First-principles data

Crystal, Functional, Remark, Transition-state Zr–F bond length for the bond being broken [angstrom], Length of the forming Al-F bond in the transition state [angstrom], "abs(ν_imag) at the TS, rigid slab [cm⁻¹]", "q_ads(TS), net Bader charge [e]", ZPVE correction to the forward barrier height [eV]
surface reaction Al(C2H5)3* + ZrF4* → Al(C2H5)3F* + ZrF3* on Al-terminated D0_23-ZrAl3(110), rev-vdW-DF2, "the barrier may be too low, as DFT didn't follow the whole path", 2.28, 2.57, 45, -0.98, 0.01